Computed values

formula, case, functional, remark, Gibbs free energy barrier at 25 °C (largest rise from the reactants or any preceding minimum) [kJ mol⁻¹], log10(k_Eyring/s⁻¹) per bond at 25 °C with 1 mol/L etchant
aqueous cleavage of the Ti-N bond of Ti(OH)3-NH2 (a cluster model of the oxidised surface of a nitride of Ti) by HO2⁻ (keeping its O-O bond), "plus 3 explicit H2O, etchant conc. 1 M, route beginning with attachment of the incoming group to the metal", LC-ωPBE-D3(BJ)/SMD//B3LYP-D4, "this method missed its lab check; the metal has fewer neighbors than in many solids, so may react far more easily than its film; the metal may hold too few waters; ωB97M-V's barriers on metals are below measured ones", 43.3, 5.2